First-principles data

We ran r2SCAN+rVV10 shifted to the HSE06 gap on triclinic C14H8N6S2 (space group P-1, triclinic) and found that its 589 nm refractive index for polarization 37° off the c-axis is 1.87, its refractive index at 589 nm for light polarized at 32° to b is 2.02 and its principal refractive index at 589 nm (23° from a) is 2.21.
When monoclinic Sr2PuHfO6 (space group C2/m, monoclinic) is calculated with r2SCAN shifted to the HSE06 gap, the n_b(589 nm) is 1.96, the principal refractive index at 589 nm (16° from a) is 1.98 and the 589 nm refractive index for polarization 50° off the c-axis is 2.01.
We ran r2SCAN+rVV10 shifted to the HSE06 gap on C2H7N7O (space group P21/c) and found that its principal refractive index at 589 nm (15° from a) is 1.51, its n_b(589 nm) is 1.79 and its 589 nm refractive index for polarization 25° off the c-axis is 1.80.
When MoSbOF9 (space group P21/c) is calculated with r2SCAN+rVV10 shifted to the HSE06 gap, the n_b(589 nm) is 1.58, the 589 nm refractive index for polarization 18° off the c-axis is 1.59 and the principal refractive index at 589 nm (54° from a) is 1.64.
We ran r2SCAN+rVV10 shifted to the HSE06 gap on triclinic C7H7BBr2O4 (space group P-1, triclinic) and found that its principal refractive index at 589 nm (8° from a) is 1.58, its refractive index at 589 nm for light polarized at 24° to b is 1.91 and its 589 nm refractive index for polarization 22° off the c-axis is 2.06.
We ran r2SCAN+rVV10 shifted to the HSE06 gap on Rb2AgBi (space group Cmcm) and found that its RI at 589 nm (along a) is 3.48, its n_b(589 nm) is 4.51 and its refractive index along the c axis at 589 nm is 4.02.
We ran r2SCAN+rVV10 shifted to the HSE06 gap on monoclinic LiPb2YSe4 (space group P2/m, monoclinic) and found that its n(589 nm) nearly ⊥ bc is 3.31, its n_b(589 nm) is 3.37 and its 589 nm refractive index for polarization 3° off the c-axis is 3.52.
When K2HBO2 (space group Cmc21) is calculated with r2SCAN shifted to the HSE06 gap, the RI at 589 nm (along a) is 1.63, the n_b(589 nm) is 1.58 and the refractive index along the c axis at 589 nm is 1.57.
We ran r2SCAN+U+rVV10 shifted to the HSE06 gap on K3Na3CrBr8 (space group C2/m) and found that its n(589 nm) nearly ⊥ bc is 1.65, its n_b(589 nm) is 1.67 and its 589 nm refractive index for polarization 5° off the c-axis is 1.67.
When Cs2BaPa2O7 (space group I4/mmm) is calculated with r2SCAN shifted to the HSE06 gap + SOC, the RI at 589 nm (polarization ⊥ c) is 1.90 and the refractive index along the c axis at 589 nm is 1.95.
When monoclinic C9H14N4O3 (space group Pc, monoclinic) is calculated with r2SCAN+rVV10 shifted to the HSE06 gap, the principal refractive index at 589 nm (30° from a) is 1.60, the n_b(589 nm) is 1.69 and the 589 nm refractive index for polarization 56° off the c-axis is 1.71.
We ran r2SCAN shifted to the HSE06 gap + SOC on trigonal BiHfSbO6 (space group P-31c, trigonal) and found that its RI at 589 nm (polarization ⊥ c) is 2.25 and its refractive index along the c axis at 589 nm is 2.21.
We ran r2SCAN shifted to the HSE06 gap + SOC on monoclinic K2UO2S2 (space group C2/m, monoclinic) and found that its principal refractive index at 589 nm (19° from a) is 1.94, its 589 nm refractive index for polarization 12° off the c-axis is 2.22 and its n_b(589 nm) is 2.57.
We ran r2SCAN+U shifted to the HSE06 gap on monoclinic K2Co3ScF12 (space group C2/m, monoclinic) and found that its 589 nm refractive index for polarization 23° off the c-axis is 1.44, its principal refractive index at 589 nm (11° from a) is 1.56 and its n_b(589 nm) is 1.66.
When trigonal LiMnScF6 (space group P-31c, trigonal) is calculated with r2SCAN+U shifted to the HSE06 gap, the RI at 589 nm (polarization ⊥ c) is 1.51 and the refractive index along the c axis at 589 nm is 1.49.
We ran r2SCAN shifted to the HSE06 gap on Na5BiO5 (space group C2/m) and found that its principal refractive index at 589 nm (9° from a) is 1.93, its n_b(589 nm) is 1.94 and its refractive index at 589 nm approximately along c* is 1.96.
When RbNbTeO6 (space group Imma) is calculated with r2SCAN shifted to the HSE06 gap, the RI at 589 nm (along a) is 1.93, the n_b(589 nm) is 2.07 and the refractive index along the c axis at 589 nm is 1.98.
We ran r2SCAN shifted to the HSE06 gap on orthorhombic LiCu3O2 (space group Ibam, orthorhombic) and found that its RI at 589 nm (along a) is 2.72, its n_b(589 nm) is 2.89 and its refractive index along the c axis at 589 nm is 3.04.
We ran r2SCAN+U shifted to the HSE06 gap on orthorhombic GaVO3 (space group Cmcm, orthorhombic) and found that its RI at 589 nm (along a) is 2.10, its n_b(589 nm) is 2.17 and its refractive index along the c axis at 589 nm is 2.09.
When orthorhombic Li2ZrSe2S (space group Immm, orthorhombic) is calculated with r2SCAN shifted to the HSE06 gap, the RI at 589 nm (along a) is 3.88, the n_b(589 nm) is 3.33 and the refractive index along the c axis at 589 nm is 3.11.
When orthorhombic K2NaAlAs2 (space group Ibam, orthorhombic) is calculated with r2SCAN+rVV10 shifted to the HSE06 gap, the RI at 589 nm (along a) is 2.84, the n_b(589 nm) is 2.80 and the refractive index along the c axis at 589 nm is 2.95.
When triclinic BiC3N3H6S6 (space group P-1, triclinic) is calculated with r2SCAN shifted to the HSE06 gap + SOC, the principal refractive index at 589 nm (49° from a) is 2.30, the 589 nm refractive index for polarization 32° off the c-axis is 2.56 and the principal refractive index at 589 nm (41° from a) is 2.71.
We ran r2SCAN+rVV10 shifted to the HSE06 gap on Cs2LiP (space group Cmcm) and found that its RI at 589 nm (along a) is 3.00, its n_b(589 nm) is 3.18 and its refractive index along the c axis at 589 nm is 3.05.
We ran r2SCAN shifted to the HSE06 gap on tetragonal CsK2ReO4 (space group I-4, tetragonal) and found that its RI at 589 nm (polarization ⊥ c) is 1.93 and its refractive index along the c axis at 589 nm is 1.84.